Simulation summary

Formula	Space group	System	Method	Surface energy σ [J/m2]
Rb2Mg2W3O12	P213	(100) surface	r²SCAN	0.5
ordered In0.25Al0.75N	Pmn2_1	(120) surface plane	r²SCAN	2.1
Au1 Ca1 Sb1	P6_3mc	(10-11) surface plane	r²SCAN	0.6
Bi2 Tl1	P6/mmm	(20-21) surface plane	r2SCAN+rVV10	0.5